Calculated properties

| crystal | space group | system | theory | remark | result |
|---|---|---|---|---|---|
| PtSeTe | P-3m1 | -0.75% uniaxial strain along [1-100] | BEEF-vdW | - | density of states within about 0.2 eV of the Fermi energy 0.400 states/eV per atom; energy relative to the unstrained structure 0.375 meV atom⁻¹; σ (uniaxial, tension positive) -0.693 GPa |
| Cd4MnSe2Te3 | Imm2 | - | vdW-DF2 | not the ground state | maximum site-projected spin moment 4.190 μB |